Calculated properties

adlayer of SiCl on the Si-terminated (011) surface of MnP-type RhSi (lattice parameters b < a < c), 1.58 nm² surface supercell
functional: optB88-vdW//rev-vdW-DF2
remark: not checked against measurements
average formation energy per adsorbate at a coverage of 12.6 nm⁻², relative to gas-phase SiH4, HCl and H2: -0.78 eV

C5H5 adsorbed on the Hf/N-terminated HfN(100) surface, 1.54 nm² surface supercell
functional: r²SCAN+rVV10//rev-vdW-DF2
remark: not checked against measurements
adsorbate formation energy averaged over the layer, 0.6 nm⁻², with chemical potentials set by CH4(g) and H2(g): 4.39 eV
adsorbate formation energy averaged over the layer, 1.3 nm⁻², with chemical potentials set by CH4(g) and H2(g): 4.37 eV
adsorbate formation energy averaged over the layer, 1.9 nm⁻², with chemical potentials set by CH4(g) and H2(g): 4.35 eV
adsorbate formation energy averaged over the layer, 2.6 nm⁻², with chemical potentials set by CH4(g) and H2(g): 4.37 eV

an adlayer of Al(CH3) on Al/Rh-terminated RhAl(110), 1.01 nm² cell
functional: RPBE//rev-vdW-DF2
remark: not checked against measurements; at best metastable in rev-vdW-DF2; a forced packing, past saturation
ΔEf per adsorbate at 10.9 nm^-2 vs. Al(s), CH4(g), H2(g), mean: 0.71 eV
ΔEf per adsorbate at 11.9 nm^-2 vs. Al(s), CH4(g), H2(g), mean: 1.06 eV

an adlayer of NH2 on Si-terminated C49-TiSi2(021) (axes a < c < b), 1.36 nm² cell
functional: rev-vdW-DF2
remark: not checked against measurements
adsorbate formation energy averaged over the layer, 0.7 nm⁻², with chemical potentials set by NH3(g) and H2(g): -1.39 eV
adsorbate formation energy averaged over the layer, 3.7 nm⁻², with chemical potentials set by NH3(g) and H2(g): -1.05 eV
adsorbate formation energy averaged over the layer, 5.2 nm⁻², with chemical potentials set by NH3(g) and H2(g): -0.88 eV
adsorbate formation energy averaged over the layer, 7.4 nm⁻², with chemical potentials set by NH3(g) and H2(g): -0.73 eV

an adlayer of CN on Si-terminated Mo5Si3(110), 1.01 nm² cell
functional: RPBE//rev-vdW-DF2
remark: not checked against measurements; the surface itself rearranges; at best metastable in rev-vdW-DF2; lies above a mixture of thinner and denser layers in rev-vdW-DF2
average formation energy per adsorbate at a coverage of 11.9 nm⁻², relative to gas-phase CH4, NH3 and H2: 3.54 eV

nitrogen adatom layer on the NiAl(110) surface exposing both aluminum and nickel, 0.94 nm² surface supercell
functional: RPBE//rev-vdW-DF2
remark: not checked against measurements; the surface itself rearranges
average formation energy per adsorbate at a coverage of 6.4 nm⁻², relative to gas-phase N2: 0.32 eV
average formation energy per adsorbate at a coverage of 10.7 nm⁻², relative to gas-phase N2: 0.37 eV

SiH3-covered Ni-terminated δ-Ni2Si(100), indexed with b < a < c, 1.05 nm² surface supercell
functional: r²SCAN+rVV10//rev-vdW-DF2
remark: not checked against measurements
adsorbate formation energy averaged over the layer, 1.0 nm⁻², with chemical potentials set by SiH4(g) and H2(g): -2.19 eV
adsorbate formation energy averaged over the layer, 1.9 nm⁻², with chemical potentials set by SiH4(g) and H2(g): -2.22 eV
adsorbate formation energy averaged over the layer, 2.9 nm⁻², with chemical potentials set by SiH4(g) and H2(g): -1.83 eV
adsorbate formation energy averaged over the layer, 3.8 nm⁻², with chemical potentials set by SiH4(g) and H2(g): -1.64 eV
adsorbate formation energy averaged over the layer, 4.8 nm⁻², with chemical potentials set by SiH4(g) and H2(g): -1.53 eV
adsorbate formation energy averaged over the layer, 5.7 nm⁻², with chemical potentials set by SiH4(g) and H2(g): -1.31 eV

an adlayer of atomic I on Si-terminated NbSi2(10-12), 1.53 nm² cell
functional: RPBE//rev-vdW-DF2
remark: not checked against measurements
average formation energy per adsorbate at a coverage of 0.7 nm⁻², relative to gas-phase I2: -1.26 eV
average formation energy per adsorbate at a coverage of 2.6 nm⁻², relative to gas-phase I2: -1.23 eV
average formation energy per adsorbate at a coverage of 3.9 nm⁻², relative to gas-phase I2: -1.16 eV
average formation energy per adsorbate at a coverage of 5.2 nm⁻², relative to gas-phase I2: -1.13 eV

an adlayer of atomic P on Si-terminated CoSi2(111), 1.12 nm² cell
functional: RPBE//rev-vdW-DF2
remark: not checked against measurements
adsorbate formation energy averaged over the layer, 0.9 nm⁻², with chemical potentials set by PH3(g) and H2(g): -0.35 eV
adsorbate formation energy averaged over the layer, 2.7 nm⁻², with chemical potentials set by PH3(g) and H2(g): -0.48 eV
adsorbate formation energy averaged over the layer, 5.4 nm⁻², with chemical potentials set by PH3(g) and H2(g): -0.47 eV
adsorbate formation energy averaged over the layer, 8.1 nm⁻², with chemical potentials set by PH3(g) and H2(g): -0.40 eV
adsorbate formation energy averaged over the layer, 10.8 nm⁻², with chemical potentials set by PH3(g) and H2(g): -0.27 eV
adsorbate formation energy averaged over the layer, 13.5 nm⁻², with chemical potentials set by PH3(g) and H2(g): -0.17 eV

adlayer of hfac on Ru(0001), 1.59 nm² cell, hfac: hexafluoroacetylacetonate
functional: r²SCAN+rVV10//rev-vdW-DF2
remark: not checked against measurements
mean formation energy per adsorbate at 0.6 per nm², referenced to H2O(g), CH4(g), HF(g) and H2(g): 7.88 eV
mean formation energy per adsorbate at 1.3 per nm², referenced to H2O(g), CH4(g), HF(g) and H2(g): 7.88 eV
mean formation energy per adsorbate at 1.9 per nm², referenced to H2O(g), CH4(g), HF(g) and H2(g): 7.92 eV
mean formation energy per adsorbate at 2.5 per nm², referenced to H2O(g), CH4(g), HF(g) and H2(g): 8.39 eV
mean formation energy per adsorbate at 3.1 per nm², referenced to H2O(g), CH4(g), HF(g) and H2(g): 8.82 eV

adlayer of MoCp on Si-terminated hexagonal MoSi2(10-11), 1.78 nm² surface supercell
functional: RPBE//rev-vdW-DF2
remark: not checked against measurements; the surface itself rearranges; at best metastable in rev-vdW-DF2; may be far too high, as forms that rebuild the surface were set aside
ΔEf per adsorbate at 5.6 nm^-2 vs. Mo(s), CH4(g), H2(g), mean: 7.66 eV

OH-covered Si/Ti-terminated Ti5Si3(0001), 1.44 nm² surface supercell
functional: optB88-vdW//rev-vdW-DF2
remark: not checked against measurements; its magnetic state may differ from rev-vdW-DF2's; the program warned about an electronic state
adsorbate formation energy averaged over the layer, 2.8 nm⁻², with chemical potentials set by H2O(g) and H2(g): -2.11 eV

atomic B adlayer on Co(0001), 0.85 nm² surface supercell
functional: rev-vdW-DF2
remark: not checked against measurements
adsorbate formation energy averaged over the layer, 1.2 nm⁻², with chemical potentials set by BH3(g) and H2(g): -0.46 eV

adlayer of Cp on Al-terminated θ-CuAl2(001), 1.83 nm² surface supercell
functional: r²SCAN+rVV10//rev-vdW-DF2
remark: not checked against measurements; lies above a mixture of thinner and denser layers in rev-vdW-DF2
adsorbate formation energy averaged over the layer, 3.3 nm⁻², with chemical potentials set by CH4(g) and H2(g): 6.01 eV

an adlayer of Cp on Al-terminated Al3Ta(110), 1.4 nm² cell
functional: rev-vdW-DF2
remark: not checked against measurements
adsorbate formation energy averaged over the layer, 0.7 nm⁻², with chemical potentials set by CH4(g) and H2(g): 4.91 eV
adsorbate formation energy averaged over the layer, 1.4 nm⁻², with chemical potentials set by CH4(g) and H2(g): 4.93 eV
adsorbate formation energy averaged over the layer, 2.2 nm⁻², with chemical potentials set by CH4(g) and H2(g): 4.99 eV
adsorbate formation energy averaged over the layer, 2.9 nm⁻², with chemical potentials set by CH4(g) and H2(g): 5.13 eV
adsorbate formation energy averaged over the layer, 3.6 nm⁻², with chemical potentials set by CH4(g) and H2(g): 5.27 eV
adsorbate formation energy averaged over the layer, 4.3 nm⁻², with chemical potentials set by CH4(g) and H2(g): 5.46 eV

adlayer of NiCp on Ni/Si-terminated NiSi(111), 1.54 nm² surface supercell
functional: optB88-vdW//rev-vdW-DF2
remark: not checked against measurements; a forced packing, past saturation
ΔEf per adsorbate at 5.2 nm^-2 vs. Ni(s), CH4(g), H2(g), mean: 5.41 eV

C5H4Me adsorbate layer on the (111) facet of Ir, 1.03 nm² surface supercell
functional: optB88-vdW//rev-vdW-DF2
remark: not checked against measurements
adsorbate formation energy averaged over the layer, 1.0 nm⁻², with chemical potentials set by CH4(g) and H2(g): 4.22 eV
adsorbate formation energy averaged over the layer, 1.9 nm⁻², with chemical potentials set by CH4(g) and H2(g): 4.36 eV
adsorbate formation energy averaged over the layer, 2.9 nm⁻², with chemical potentials set by CH4(g) and H2(g): 4.70 eV

C2H5 on Cu(111), 0.9 nm² surface supercell
functional: optB88-vdW//rev-vdW-DF2
adsorbate formation energy averaged over the layer, 1.1 nm⁻², with chemical potentials set by CH4(g) and H2(g): 1.61 eV
adsorbate formation energy averaged over the layer, 2.2 nm⁻², with chemical potentials set by CH4(g) and H2(g): 1.59 eV
adsorbate formation energy averaged over the layer, 3.3 nm⁻², with chemical potentials set by CH4(g) and H2(g): 1.58 eV
adsorbate formation energy averaged over the layer, 4.4 nm⁻², with chemical potentials set by CH4(g) and H2(g): 1.55 eV
adsorbate formation energy averaged over the layer, 5.5 nm⁻², with chemical potentials set by CH4(g) and H2(g): 1.60 eV
adsorbate formation energy averaged over the layer, 6.7 nm⁻², with chemical potentials set by CH4(g) and H2(g): 1.68 eV

CH overlayer on ScSi(010) (mixed Sc/Si termination, c < a < b), 1.16 nm² surface supercell
functional: optB88-vdW//rev-vdW-DF2
remark: not checked against measurements; the program warned about an electronic state
adsorbate formation energy averaged over the layer, 0.9 nm⁻², with chemical potentials set by CH4(g) and H2(g): 1.29 eV
adsorbate formation energy averaged over the layer, 3.4 nm⁻², with chemical potentials set by CH4(g) and H2(g): 1.33 eV
adsorbate formation energy averaged over the layer, 5.2 nm⁻², with chemical potentials set by CH4(g) and H2(g): 1.30 eV
adsorbate formation energy averaged over the layer, 6.9 nm⁻², with chemical potentials set by CH4(g) and H2(g): 1.32 eV
adsorbate formation energy averaged over the layer, 7.7 nm⁻², with chemical potentials set by CH4(g) and H2(g): 1.31 eV
adsorbate formation energy averaged over the layer, 8.6 nm⁻², with chemical potentials set by CH4(g) and H2(g): 1.36 eV

an adlayer of NH2 on N-terminated ε-TaN(10-11), 1.12 nm² cell
functional: r²SCAN+rVV10//rev-vdW-DF2
remark: not checked against measurements; at best metastable in rev-vdW-DF2; a forced packing, past saturation
adsorbate formation energy averaged over the layer, 14.3 nm⁻², with chemical potentials set by NH3(g) and H2(g): -0.38 eV

NH2* on Si-terminated PtSi(011) (axis setting b < a < c), 1.58 nm² surface supercell
functional: optB88-vdW//rev-vdW-DF2
remark: not checked against measurements; the surface itself rearranges; lies above a mixture of thinner and denser layers in rev-vdW-DF2
adsorbate formation energy averaged over the layer, 7.0 nm⁻², with chemical potentials set by NH3(g) and H2(g): -0.87 eV
adsorbate formation energy averaged over the layer, 7.6 nm⁻², with chemical potentials set by NH3(g) and H2(g): -0.84 eV

nitrogen adatom layer on the CoSi(100) surface exposing both cobalt and silicon, 1.17 nm² surface supercell
functional: optB88-vdW//rev-vdW-DF2
remark: not checked against measurements; the surface itself rearranges; at best metastable in rev-vdW-DF2; lies above a mixture of thinner and denser layers in rev-vdW-DF2; may be far too high, as forms that rebuild the surface were set aside
average formation energy per adsorbate at a coverage of 10.2 nm⁻², relative to gas-phase N2: 0.03 eV
average formation energy per adsorbate at a coverage of 11.9 nm⁻², relative to gas-phase N2: 0.04 eV

adlayer of RuCp on Al-terminated RuAl(100), 1.61 nm² surface supercell
functional: rev-vdW-DF2
remark: not checked against measurements
ΔEf per adsorbate at 0.6 nm^-2 vs. Ru(s), CH4(g), H2(g), mean: 4.78 eV
ΔEf per adsorbate at 1.2 nm^-2 vs. Ru(s), CH4(g), H2(g), mean: 4.73 eV
ΔEf per adsorbate at 1.9 nm^-2 vs. Ru(s), CH4(g), H2(g), mean: 4.70 eV
ΔEf per adsorbate at 2.5 nm^-2 vs. Ru(s), CH4(g), H2(g), mean: 4.71 eV
ΔEf per adsorbate at 3.1 nm^-2 vs. Ru(s), CH4(g), H2(g), mean: 4.79 eV
ΔEf per adsorbate at 3.7 nm^-2 vs. Ru(s), CH4(g), H2(g), mean: 4.92 eV

an adlayer of Cp on Ni(111), 0.85 nm² cell
functional: optB88-vdW//rev-vdW-DF2
remark: not checked against measurements; at best metastable in rev-vdW-DF2; a forced packing, past saturation
adsorbate formation energy averaged over the layer, 4.7 nm⁻², with chemical potentials set by CH4(g) and H2(g): 5.52 eV